First-principles data

PBEsol on r2SCAN geometries predicts that Ti impurity in ZrC [Fm-3m] (chemical-potential range limited by precipitation of the pure elements or by vacancies forming spontaneously, without other compounds as competing phases) (remark: the same calculation in r2SCAN missed its lab check; this route is in doubt) has an activation energy for Zr-vacancy-mediated diffusion at equilibrium under Zr-rich conditions, referenced to the most stable site of 12.06 eV and a C-rich equilibrium activation enthalpy of diffusion via V_Zr, with its most stable site as the zero of energy of 11.09 eV.